Calculated properties

We ran r2SCAN on r2SCAN+rVV10 geometries on P-3m1 HfS₂ doped with 1.7×10^21 cm^-3 Nb on Hf sites (11.1% substitution) (layered crystal in bulk form, neutral dopant superlattice, r2SCAN+rVV10 cell parameters of the undoped host, SOC excluded) (remark: not checked against measurements; its carriers are neither clearly free nor bound) and found that its shift of the valence band maximum on doping, referenced to the host atomic cores is -0.019 eV, its retained spectral weight at the valence band maximum (VBM) is 100 %, its projection of the VBM state onto Nb is 0.1 % and its energy of the minority-spin valence band edge relative to the majority-spin edge is 0.004 eV.

We ran LAK on r2SCAN geometries on InP (F-43m) with Ga replacing 3.12% of the In atoms (6.1×10²⁰ cm⁻³) (periodic dopant array, charge state q = 0, cell fixed to the undoped r2SCAN+rVV10 lattice, no SOC) (remark: not checked against measurements) and found that its shift of the valence band maximum on doping, referenced to the host atomic cores is -0.005 eV, its retained spectral weight at the valence band maximum (VBM) is 99 %, its projection of the VBM state onto Ga is 0.5 %, its energy shift of the bottom of the conduction band on doping, with the cores of the host atoms lined up is -0.035 eV, its spectral weight retained by the conduction band edge is 98 % and its atom-projected weight of Ga at the conduction band edge E_C is 2.4 %.

We ran r2SCAN on r2SCAN+rVV10 geometries on 2H-stacked WSe₂ (P63/mmc) in which hafnium substitutes for 4.17% of the tungsten atoms (impurity density 6.7×10²⁰ cm⁻³) (layered crystal in bulk form, neutral dopant superlattice, r2SCAN+rVV10 cell parameters of the undoped host, SOC excluded) (remark: not checked against measurements) and found that its shift of the valence band maximum on doping, referenced to the host atomic cores is 0.128 eV, its retained spectral weight at the valence band maximum (VBM) is 86 %, its projection of the VBM state onto Hf is 3.8 %, its energy shift of the bottom of the conduction band on doping, with the cores of the host atoms lined up is 0.049 eV, its spectral weight retained by the conduction band edge is 95 % and its atom-projected weight of Hf at the conduction band edge E_C is 0.4 %.

We ran TASK on r2SCAN geometries on InAs (F-43m) with Ca replacing 1.56% of the In atoms (2.8×10²⁰ cm⁻³) (periodic dopant array, charge state q = 0, cell fixed to the undoped r2SCAN+rVV10 lattice, no SOC) (remark: not checked against measurements) and found that its shift of the valence band maximum on doping, referenced to the host atomic cores is 0.015 eV, its retained spectral weight at the valence band maximum (VBM) is 97 %, its projection of the VBM state onto Ca is 1.0 %, its energy shift of the bottom of the conduction band on doping, with the cores of the host atoms lined up is 0.065 eV, its spectral weight retained by the conduction band edge is 95 % and its atom-projected weight of Ca at the conduction band edge E_C is 0.1 %.